{"formula": "Al1 N1", "case": "defect pair of Zr replacing Al and Ca replacing Al, charge +1, spin 1/2, about C1 symmetry, nucleus: N with 4 Al at 1.85 to 1.90 Å, 2.76 Å from the atom with the most spin", "xc": "r2SCAN on HSE06 geometries", "remark": "in a test radical the isotropic part was over 25% off the all-electron value", "¹⁴N Fermi contact hyperfine constant [MHz]": 5.58, "¹⁴N anisotropic hyperfine constant b (A∥ = a + 2b) [MHz]": 4.15}